Computed values

## LaGaAl (P6/mmm, #191), (10-13) facet
r2SCAN results
surface energy σ: 1.12 J/m2

## MnRhO<sub>2</sub>(SeO<sub>3</sub>) (P2<sub>1</sub>/c, #14)
r2SCAN+U+rVV10 results
maximum atomic magnetic moment μ<sub>max</sub>: 3.35 Bohr magnetons
μ_0M_s: 0.00 T
FM stabilisation energy against the most favourable competing order: -26 meV per magnetic atom